Simulation summary

compound; case; functional; remark; ΔE_rxn (species adsorbed separately) [eV]
reaction Ru(acac)* + O* → Ru* + CH3C(O)2CHC(CH3)O* on Ru(10-11); acac: acetylacetonate; rev-vdW-DF2; "this method puts whole depositions too far uphill; close to its periodic image, so may depend on the cell's size"; 0.73